LAK on r2SCAN geometries predicts that an O atom (bonded to 3 In; 3.50 Å from the defect) at an O vacancy (charge +2; the missing O was bonded to 2 In and 1 Zn; nearest metals In at 1.9 Å, Zn at 2.0 Å, In at 2.2 Å, In at 3.0 Å and In at 3.2 Å) in indium zinc oxide (amorphous, 5 In per 1 Zn) (remark: such values missed their lab check; a learned potential made the glass; the structure isn't a minimum in HSE06) has a NQCC C_Q for ¹⁷O of 4.58 MHz.
rev-vdW-DF2//r2SCAN+rVV10 predicts that the etch step (*O)2Si(OH)2 + HF(g) + H2O(g) → (*O)2SiF(OH) + H2O(g) + H2O(g) (HF replacing OH, with H2O as the proton's relay) on amorphous SiO2 with 4.1 OH per nm² (at a site where one Si atom starts bonded to O at 1.60, O at 1.63, O at 1.64, O at 1.64 Å, 1.45 nm² cell) (remark: not checked against measurements; one patch of a glass that a learned potential made; one site of one small amorphous model; the surface is metastable, as it has a lower form) has an E<sub>coads</sub> of both molecules before reaction (negative if bound) of -1.37 eV, a ΔE<sub>r</sub> from isolated reactants to desorbed products of -0.14 eV, an energy of reaction at the most favorable site found, from isolated reactants to desorbed products of -0.27 eV, a reaction energy before product desorption, relative to the separated reactants of -0.93 eV and a desorption energy (E<sub>des</sub>) of both product molecules of 0.78 eV.
r2SCAN + Boltzmann transport with a constant relaxation time gives Ge1 Ni1 Sr1 in Pnma (DFT-r2SCAN optimised structure, b<sub>0</sub> < a<sub>0</sub> < c<sub>0</sub>) (remark: this method missed its lab check on Hall coefficients for a constant mean free path; so anisotropic that a polycrystal's value can lie far from the mean) an ordinary R<sub>H</sub> at 295 K (H ∥ a, low-field limit, negative if electron-like) of -0.741 ×10⁻¹⁰ m³/C, an ordinary low-field Hall coefficient R<sub>H</sub> for B ∥ b at 295 K (negative for electrons) of -1.59 ×10⁻¹⁰ m³/C, a normal Hall coefficient at 295 K in a weak magnetic field parallel to c (negative for n-type conduction) of -3.66 ×10⁻¹⁰ m³/C and a 295 K ordinary Hall coeff. (low field, avg. over directions, − for electrons, + for holes) of -2.00 ×10⁻¹⁰ m³/C.
CCSD(T)//ωB97X-D3(BJ) predicts that the gas-phase dissociation B(SiCl3)Cl2 → B(SiCl3)Cl + Cl (remark: not checked against measurements) has a bond dissociation energy at 0 K of 5.04 eV.
transition-state theory on HSE06-D3(BJ)//r2SCAN+rVV10 gives the reaction O-H* + Hf(NMe2)4 → O-Hf(NMe2)3* + HNMe2 (Hf(NMe2)4 = tetrakis(dimethylamido)hafnium) at a full inhibitor layer of butanethiol (bound by BuSH + OH* → C4H9S* + H2O; 3.0 per nm²) on hydroxylated m-ZrO<sub>2</sub>(-111) with 4.5 × 10¹⁴ bridging OH/cm² (supercell area 1.33 nm², p<sub>gas</sub> = 10 Pa) (remark: not checked against measurements; with estimated vibrations) a log10(net TOF / s⁻¹) at 150 °C, without competing reactions of -11.8, a log10(net TOF / s⁻¹) at 250 °C, without competing reactions of -11.1 and a log10(net TOF / s⁻¹) at 350 °C, without competing reactions of -10.6.
ωB97X-D3(BJ) gives gaseous Fe(O2CH)⁻ (quintet, anion of: (formato)iron) a net atomic charge of iron in the Hirshfeld scheme of -0.40 e, a Hirshfeld charge on the formato ligand of -0.60 e, a Hirshfeld atomic spin population of iron of 3.93 and a Hirshfeld spin population on the formato ligand of 0.07.
r2SCAN+rVV10//rev-vdW-DF2 gives the reaction MoO2Cl2* + B* → MoO2Cl* + BCl* on Mo(111) (remark: this method puts whole depositions too far uphill) a reaction energy for separately adsorbed reactants and products of 0.21 eV.
HSE06 predicts that Pb on W's site in 2H-WSe2 in P63/mmc has a highest stable defect charge state of 0.00 e and a lowest stable defect charge state of -2 e.
r2SCAN predicts that Mn substituting for Co at the coincidence interface of Si-terminated CoSi2(111) with β-Si3N4(0001) (1 solute per 0.49 nm², 4:1 surface unit cell match, twist angle 0°, Si<sub>3</sub>N<sub>4</sub> strain -1.2% and -1.2%) (remark: not checked against measurements; an idealized interface, with no sites tried inside the Si3N4; the fracture surfaces are metastable) has a substitutional-solute segregation energy to the CoSi<sub>2</sub> fracture surface from bulk CoSi<sub>2</sub> (negative for favorable segregation) of -0.50 eV.
PBEsol on HSE06 geometries predicts that P on the O site (P<sub>O</sub>) in Ga1 In1 O4 Zn1 in P2/m (Ga and Zn ordered in rows, charge +2, spin 1/2, on the O site with 2 Ga and 2 Zn at a mean 2.03 Å, about C1 symmetry, nucleus: O with 2 Ga at 1.94 to 1.96 Å and 2 Zn at 1.99 to 2.07 Å, 3.26 Å from the atom with the most spin) (remark: this charge is never the stable one) has an isotropic hyperfine interaction with the oxygen-17 nucleus of -20.2 MHz, a ¹⁷O dipolar hyperfine coupling T (A∥ = a<sub>iso</sub> + 2T) of -8.39 MHz, a ¹⁷O quadrupolar coupling constant C<sub>Q</sub> of 3.03 MHz and a site spin magnetisation (Voronoi-cell integration) of 0.054 electrons.
r2SCAN gives Si (Fd-3m) with B on 3.12% of the Si sites (1.5×10²¹ cm⁻³) (periodic array of neutral dopants, at the undoped r2SCAN lattice, no spin-orbit coupling) (remark: the same calculation in HSE06 missed its lab check) a calculated doping-induced change in the separation of the host-like conduction and valence band edges of -0.017 eV.
transition-state theory on rev-vdW-DF2//r2SCAN+rVV10 gives methoxo(methyl)bis(methylcyclopentadienyl)hafnium adsorbed on native oxide of molybdenum, modeled as amorphous MoO<sub>3</sub> with 4.1 OH per nm² (supercell area 1.46 nm², p<sub>gas</sub> = 10 Pa) (remark: not checked against measurements; a lower, reacted state exists; an electron probably moves on adsorption; one patch of a glass that a learned potential made) a log10 of the equilibrium site occupancy (fraction of sites) by the intact molecule at 250 °C, neglecting reactions of -6.9.
optB88-vdW//r2SCAN+rVV10 gives the reaction SiMe3(NEt2) → C7H18NSi* + H* (by C-H scission, on the surface's metal atoms; SiMe3(NEt2) = (diethylamino)trimethylsilane) on bare (100) face of TiN (1.16 nm² supercell) (remark: not checked against measurements) an energy of the adsorbed products relative to the separated reactants, with surface annealing of -0.14 eV.
transition-state theory with Eckart tunneling on ωB97M-V//ωB97X-D3(BJ) gives the abstraction WCl<sub>5</sub>(g) + CH<sub>3</sub>(g) → WCl<sub>4</sub>(g) + CH<sub>3</sub>Cl(g) (remark: not checked against measurements; strong spin-orbit coupling is left out) a log10 of the fraction of collisions leading to reaction at 100 °C (high-pressure limit) of -4.9, a log10 of the fraction of collisions leading to reaction at 200 °C (high-pressure limit) of -4.5, a log10 of the fraction of collisions leading to reaction at 300 °C (high-pressure limit) of -4.2 and a log10 of the fraction of collisions leading to reaction at 400 °C (high-pressure limit) of -4.0.
optB88-vdW//rev-vdW-DF2 predicts that (110)-oriented CoAl with Al(CH<sub>3</sub>CH(CH<sub>2</sub>)CH<sub>3</sub>)2Cl adsorbed on its Al/Co-terminated surface (remark: the same calculation in rev-vdW-DF2 missed its lab check; some starts fell apart, so it may be short-lived) has a surface binding energy of the adsorbate, E<sub>b</sub> (negative if bound) of -2.11 eV and a formation energy relative to Al(s), CH<sub>4</sub>(g), HCl(g) and H<sub>2</sub>(g) of 1.66 eV.
r2SCAN gives La/Ta co-substituted Pca2₁ HfO<sub>2</sub> (La on 3.12% of cation sites, Ta on 3.12% of cation sites) (fully relaxed, one Hf<sub>30</sub>LaTaO<sub>64</sub> special quasirandom structure (SQS), single-domain, x_1 along the long axis and x_3 along P, with P referenced to fluorite) (remark: not checked against measurements) a 33 component of the piezoelectric strain tensor d of -1.8 pm/V, a 31 component of the piezoelectric strain tensor d of -4.8 pm/V, a 32 component of the piezoelectric strain tensor d of -1.4 pm/V, a 15 component of the piezoelectric strain tensor d of -3.6 pm/V, a 24 component of the piezoelectric strain tensor d of 7.0 pm/V and an effective piezoelectric coefficient d33,f of a clamped film along c of -3.54 pm/V.